## SiClCH3 adsorbed on tetragonal MoSi2(110) with mixed Mo/Si termination
optB88-vdW//rev-vdW-DF2 results
remark: the same calculation in rev-vdW-DF2 missed its lab check
ΔE_form (ref. CH4(g), SiH4(g), HCl(g), H2(g)): -1.66 eV

## arsenic vacancy near the HfO2/GaAs(110) interface, 5.0 Å into the GaAs from interface 1, the upper (110) face of GaAs against HfO2, at a site bonded to 4 Ga, Fermi level at the VBM of GaAs, against grey As
HISS results
remark: one site in one model; the defect moves or rebonds away from this site; not checked against measurements
formation energy, charge state -2: 6.51 eV
formation energy, charge state -3: 7.30 eV

## N_O near the a-HfO2/a-InGaZn4O7 interface, 6.5 Å into the amorphous InGaZn4O7 from interface 2, at a site bonded to 1 Ga + 1 In + 2 Zn, Fermi level at the VBM of amorphous InGaZn4O7, against N2 molecules and O2 molecules
r2SCAN results
remark: one site in one model; includes a wider rearrangement of the stack; not converged with the cell's size; an unsure charge correction; not checked against measurements
formation energy, charge state +5: -0.30 eV
formation energy, charge state +4: 1.12 eV
formation energy, charge state +3: 2.05 eV

## AlH(CH3) adsorbate on the CoAl(110) slab with mixed Al–Co termination and a pre-existing adlayer of 3.3 CH2CHCH2 units per nm², 0.91 nm² of surface per periodic cell
r²SCAN+rVV10//rev-vdW-DF2 results
remark: the same calculation in rev-vdW-DF2 missed its lab check on clean surfaces; the slab's lower magnetic state isn't used
energy of formation from Al(s) and CH4(g): -1.81 eV
ΔE_ads relative to the clean surface (positive = weaker adsorption): -0.03 eV